First-principles data

With r2SCAN, we obtain for an ordered alloy with B on 1 of 8 Ga sites in GaN (space group P63mc) (wurtzite structure, neutral Ga7BN8 cell of symmetry P3m1) (remark: good to about 1 Å³) a ΔV per B atom vs. the undoped host of -12.8 Å^3.